DFT results

## TiMoAs2 (Pmc21), (111) surface
DFT (r2SCAN) results
surface energy: 1.55 J/m2

## LiTlS (P4/nmm, #129)
r2SCAN+rVV10 results
remark: with spin-orbit coupling
energy above competing phases: 42 meV/atom

## Ag3MgF6 (P2_1/c, #14)
DFT (r2SCAN) results
density: 5.75 g/cm³
energy above competing phases: 28 meV/atom
cohesive energy: 3.55 eV/atom

## Hf3AsN (Cmcm, #63)
Ziman's formula (on r2SCAN's electron-phonon coupling, with PBEsol's spin-orbit correction) results
rise of the phonon-limited resistivity with temperature at 300 K in r2SCAN, with any correction for spin-orbit coupling: 0.384 % per K

## AgCr3O8 (C2/m, #12)
r2SCAN+U results
shear modulus: 29 GPa
Young's modulus: 74 GPa

## Pb2Ti3O8 (Cm, #8)
DFT (r2SCAN) results
electronic permittivity: 6.36
lowest optical vibration at Γ: 52 cm⁻¹
highest vibration at Γ, with the longitudinal shift: 784 cm⁻¹
lowest polar vibration: 52 cm⁻¹
static birefringence: 5.01

## ZrTa2C3 (Immm, #71)
DFT (r2SCAN) results
plasma energy in r2SCAN: 6.79 eV
resistivity at 300 K of a square wire 8 nm wide in r2SCAN: 26.6 μΩ cm
phonon-limited resistivity at 77 K by Ziman's formula in r2SCAN: 2.69 μΩ cm
Drude lifetime of the electrons at 300 K in r2SCAN: 5.4 fs
rise of the phonon-limited resistivity with temperature at 300 K in r2SCAN: 0.418 % per K
ratio of the highest to the lowest resistivity by direction in r2SCAN: 1.13

## Ga2GeTe (I-42d), temperature: 300, grain: 20, mass of: Te, mass: 72.6
Boltzmann equation in r2SCAN, with Te's mass set to 72.6 results
share of the lattice thermal conductivity that is tunnelling between modes at 300 K by the Boltzmann equation in r2SCAN, with one element's mass changed: 1.70 %
share of the heat-carrying phonons' scattering that is by four-phonon collisions at 300 K by the Boltzmann equation in r2SCAN, with one element's mass changed: 10.1 %
free path beyond which half of the heat is carried at 300 K by the Boltzmann equation in r2SCAN, with one element's mass changed: 112.1 nm
lattice thermal conductivity along a at 300 K by the Boltzmann equation in r2SCAN, with one element's mass changed: 10.94 W/(m K)
lattice thermal conductivity along b at 300 K by the Boltzmann equation in r2SCAN, with one element's mass changed: 10.94 W/(m K)
lattice thermal conductivity along c at 300 K by the Boltzmann equation in r2SCAN, with one element's mass changed: 10.03 W/(m K)